DFT results

A (112) slab of ScMn2BC (Cmcm, orthorhombic) (terminated by Mn over B) was studied in r²SCAN, where its workfunction equals 3.94 eV. Within r²SCAN, a (010) slab of delta-Ni3Sb (terminated by half a layer of NiSb over 2 Ni) is found to have a workfunction of 4.68 eV. The (101) surface of Ca2MgIr4Ge3 (P-4m2) (ending in half a plane of Ca over IrGe) was studied in r²SCAN, where its workfunction equals 3.49 eV. The (121) surface of La3Au4Ge4 (Immm) (ending in Au over Ge) was studied in r²SCAN, where its workfunction equals 3.73 eV. Within r²SCAN, a (111) slab of Ti4ZnGa3 (Fmmm, orthorhombic) (terminated by Ti over Ga, Ti, Ga, Ti and Ga) is found to have a workfunction of 3.51 eV. Within r²SCAN, a (101) slab of Ca2Rh4ZnGa3 (P-4m2, tetragonal) (terminated by half a layer of Ca over RhGa) is found to have a workfunction of 3.43 eV. A (011) slab of Sc3Mg4Al (Immm, orthorhombic) (terminated by half a layer of Sc over Mg, Mg, Sc and Al) was studied in r²SCAN, where its workfunction equals 3.54 eV. Within r²SCAN, a (0001) slab of Ca6GaN5 (P63/mcm, hexagonal) (terminated by half a layer of Ca over GaN3) (remark: The ionisation energy lies outside the usual range, so it may be wrong) is found to have a workfunction of 1.53 eV. Within r²SCAN, the (11-21) surface of LiSmGe (P-62m) (ending in Li over Ge) is found to have a workfunction of 3.08 eV. A (10-11) slab of Mg2Ni3Ga (R-3m, rhombohedral) (terminated by half a layer of Mg over Ni) was studied in r²SCAN, where its workfunction equals 3.94 eV. A (10-10) slab of V6C5 (P3112, trigonal) (terminated by V2C3 (out of V4C4) over 2 V) was studied in r²SCAN, where its workfunction equals 3.54 eV. Within r²SCAN, a (001) slab of Fe7SnN2 (P4/mmm, tetragonal) (terminated by FeSn over N) is found to have a workfunction of 4.33 eV.